DFT results

Crystal; Case; Method; Remark; Pt 4f7/2 core-level binding energy (CLBE, Fermi-level reference, aligned to one measured peak) [eV]; ΔBE(Pt 4f7/2) vs. the substrate peak [eV]
clean (111) surface of platinum; "surface Pt atom (bonded to 9 Pt, and to C of the adsorbate; 0.1 Å above the adsorbate-free surface's top heavy atom; one of 5 alike) beside the adsorbed product of the step W(CO)6 → W(CO)5* + CO*, coverage 0.94 per nm²"; RPBE ΔSCF on r²SCAN+rVV10 geometries; "its lab check passed, but had no case like this; the program warned about the relaxation's electronic state; the product may have lower forms"; 71.13; 0.06